DFT results

crystal  symmetry  system  theory  remark  result
MnFe₄Co₄Ni  P4mm, #99  -  DFT (PBEsol)  doubtful  DOS within ~0.2 eV of E_F 1.343 states/eV per atom; spin polarisation near the Fermi level -0.78 %
Sr₂Al₂Te₅  P3̄m1, #164  fixed Ca₂Al₂Te₅ cell  r2SCAN+D3(BJ)  -  average nearest-neighbor distance 2.764 Å; average Sr-site bond length (6 nearest neighbors) 3.184 Å
ScAl₆GaP₈  P3m1, #156  -  DFT (PBEsol)  doubtful: the cell is unstable against strain in DFT  C11 138.9 GPa; C12 57.53 GPa; C13 48.06 GPa; C33 161.9 GPa; C44 -30.63 GPa
Y₄CGa₂  I4/mmm, #139  -  HSE06 hybrid DFT  doubtful: it includes the strain energy of another functional's geometry  formation energy per atom -0.57 eV per atom
Al7P6Sb  Cm  -  BEEF-vdW  -  computed VBM–CBM gap 0.79 eV
MnNbZn₄  F4̄3m, #216  -  PET-OMat-S (machine-learned potential)  -  cell volume per atom 14.7 Å3/atom
C₁₂H₁₂N₂Te₂  P1̄, #2  +2.4% [001] uniaxial strain  DFT-LDA  -  computed direct band gap 1.247 eV
HfTaNb  P3m1, #156  -  r2SCAN meta-GGA  -  compression modulus 153 GPa